Calculated properties

We ran DFT (r2SCAN) on Ni<sub>3</sub>Bi<sub>2</sub>S<sub>2</sub> [C2/m] and found that its mass per unit volume is 8.48 g/cm3, its decomposition energy (negative if stable) is -10 meV/atom, its energy of cohesion is 3.81 eV/atom and its DOS at the Fermi level is 0.29 per eV per atom. In experiments on Ni3Bi2S2 (parkerite, Pmc21), the density is 8.4 g/cm³.
We ran r²SCAN+rVV10 on RaSrMg<sub>2</sub>Se<sub>4</sub> [Cm] and found that its mass per unit volume is 4.88 g/cm3 and its energy of cohesion is 4.11 eV/atom.
When cubic LaH<sub>3</sub> is calculated with r²SCAN+rVV10, the mass per unit volume is 5.50 g/cm3 and the energy of cohesion is 3.51 eV/atom. Experiment gives it a density of 5.36 g/cm³ (face-centred cubic).
When BiAsO4 [Cmcm] is calculated with vdW-DF-cx, the mass per unit volume is 6.62 g/cm3 and the decomposition energy (negative if stable) is 30 meV/atom. In experiments on BiAsO4 (rooseveltite, monazite type, P21/c), the density is 6.86 g/cm³.
We ran DFT (r2SCAN) on In3VSe4 [I-43m] and found that its mass per unit volume is 5.23 g/cm3, its decomposition energy (negative if stable) is 232 meV/atom and its energy of cohesion is 3.29 eV/atom.
We ran DFT (r2SCAN) on Os2AlSi [Fm-3m] and found that its mass per unit volume is 13.99 g/cm3, its energy of cohesion is 6.56 eV/atom and its DOS at the Fermi level is 0.44 per eV per atom.
We ran DFT (r2SCAN) on Cu<sub>3</sub>Tl<sub>3</sub>In<sub>2</sub>Ga<sub>8</sub> [P4/mmm] (spin-paired calculation) and found that its mass per unit volume is 8.03 g/cm3, its energy of cohesion is 2.87 eV/atom and its DOS at the Fermi level is 0.371 per eV per atom.
We ran DFT (r2SCAN) on Cs3GaWO6 [P2] and found that its mass per unit volume is 5.15 g/cm3, its decomposition energy (negative if stable) is 27 meV/atom and its energy of cohesion is 4.93 eV/atom.
When GeTe<sub>3</sub>I<sub>2</sub> [R-3m] is calculated with rev-vdW-DF2, the mass per unit volume is 5.55 g/cm3 and the decomposition energy (negative if stable) is 53 meV/atom.
We ran DFT (r2SCAN) on CsNa<sub>2</sub>CuO<sub>2</sub> [Pnnm] and found that its mass per unit volume is 4.03 g/cm3, its decomposition energy (negative if stable) is 3 meV/atom and its energy of cohesion is 3.28 eV/atom.
When La<sub>3</sub>PdN [Pnma] is calculated with DFT (r2SCAN), the mass per unit volume is 7.16 g/cm3, the energy of cohesion is 5.11 eV/atom and the DOS at the Fermi level is 0.861 per eV per atom.
We ran r²SCAN+rVV10 on LiCuZrS<sub>3</sub> [Cm] and found that its mass per unit volume is 3.91 g/cm3, its decomposition energy (negative if stable) is 30 meV/atom and its energy of cohesion is 4.87 eV/atom.
When AlVBPO<sub>8</sub> [P1] is calculated with DFT (r2SCAN), the mass per unit volume is 2.37 g/cm3 and the energy of cohesion is 6.04 eV/atom.
We ran DFT (r2SCAN) on Li4CaN3H3 [Imm2] and found that its mass per unit volume is 1.79 g/cm3, its decomposition energy (negative if stable) is 38 meV/atom and its energy of cohesion is 3.34 eV/atom.
When W<sub>2</sub>N<sub>3</sub>H [P6<sub>3</sub>/mmc] is calculated with rev-vdW-DF2, the mass per unit volume is 12.11 g/cm3, the decomposition energy (negative if stable) is 30 meV/atom and the DOS at the Fermi level is 0.23 per eV per atom.
When CuS [P-6m2] is calculated with DFT (PBEsol), the mass per unit volume is 4.86 g/cm3 and the DOS at the Fermi level is 0.27 per eV per atom. Experiment gives CuS (P63/mmc) a density of 4.6 g/cm³ (288 to 298 K).
We ran r²SCAN+rVV10 on BaHAt [P-6m2] and found that its mass per unit volume is 6.28 g/cm3 and its decomposition energy (negative if stable) is 47 meV/atom.
When LiNiSi [P-3m1] is calculated with DFT (PBE), the mass per unit volume is 4.54 g/cm3, the decomposition energy (negative if stable) is -4 meV/atom, the energy of cohesion is 4.07 eV/atom and the DOS at the Fermi level is 0.34 per eV per atom.
When ScCuGe [P-62m] is calculated with DFT (r2SCAN), the mass per unit volume is 6.23 g/cm3, the decomposition energy (negative if stable) is -62 meV/atom, the energy of cohesion is 4.64 eV/atom and the DOS at the Fermi level is 0.15 per eV per atom.
When NaRh<sub>2</sub>As<sub>2</sub> [I4/mmm] is calculated with DFT (r2SCAN), the mass per unit volume is 6.54 g/cm3, the decomposition energy (negative if stable) is -34 meV/atom, the energy of cohesion is 4.16 eV/atom and the DOS at the Fermi level is 0.30 per eV per atom.
We ran r²SCAN+rVV10 on BaHgO<sub>2</sub> [R-3m] and found that its mass per unit volume is 6.57 g/cm3, its decomposition energy (negative if stable) is -127 meV/atom and its energy of cohesion is 3.96 eV/atom.
When BiSCl [Pnma] is calculated with optB86b-vdW, the mass per unit volume is 5.71 g/cm3 and the decomposition energy (negative if stable) is 6 meV/atom. In experiments on it, the density is 6.04 g/cm³ (298 K, X-ray).
When antiperovskite La<sub>3</sub>InC is calculated with DFT (r2SCAN), the mass per unit volume is 6.23 g/cm3, the decomposition energy (negative if stable) is 5 meV/atom, the energy of cohesion is 4.82 eV/atom and the DOS at the Fermi level is 0.55 per eV per atom.
When SmCuO<sub>3</sub> [R-3c] is calculated with DFT (r2SCAN), the mass per unit volume is 7.94 g/cm3 and the decomposition energy (negative if stable) is 22 meV/atom.
When LiBeH3 [C2] is calculated with DFT (r2SCAN), the mass per unit volume is 0.69 g/cm3 and the decomposition energy (negative if stable) is 12 meV/atom.
When LaBiOS<sub>2</sub> [P2<sub>1</sub>/m] is calculated with rev-vdW-DF2, the mass per unit volume is 6.21 g/cm3 and the decomposition energy (negative if stable) is 1 meV/atom.
When ZnGeP2 [Pna21] is calculated with DFT (r2SCAN), the mass per unit volume is 4.17 g/cm3 and the energy of cohesion is 3.31 eV/atom. As measured, ZnGeP2 (chalcopyrite, I-42d) has a density of 4.17 g/cm³.
We ran DFT (r2SCAN) on LaYS<sub>3</sub> [R3c] and found that its mass per unit volume is 3.95 g/cm3, its decomposition energy (negative if stable) is 54 meV/atom and its energy of cohesion is 5.81 eV/atom.
When Li<sub>10</sub>Hf<sub>2</sub>MoN<sub>8</sub> [P2<sub>1</sub>/m] is calculated with DFT (r2SCAN), the mass per unit volume is 5.07 g/cm3 and the energy of cohesion is 4.51 eV/atom.
When pyrite-type OsTe<sub>2</sub> is calculated with r²SCAN+rVV10, the mass per unit volume is 11.19 g/cm3, the decomposition energy (negative if stable) is -150 meV/atom, the energy of cohesion is 4.68 eV/atom and the DOS at the Fermi level is 0.02 per eV per atom.
When SnGeO<sub>3</sub> [C2/m] is calculated with DFT (r2SCAN), the mass per unit volume is 4.82 g/cm3, the decomposition energy (negative if stable) is 5 meV/atom and the energy of cohesion is 4.79 eV/atom.
When ThMg<sub>2</sub>Sn<sub>2</sub> [P-3m1] is calculated with r²SCAN+rVV10, the mass per unit volume is 6.09 g/cm3, the decomposition energy (negative if stable) is 24 meV/atom, the energy of cohesion is 3.81 eV/atom and the DOS at the Fermi level is 0.05 per eV per atom.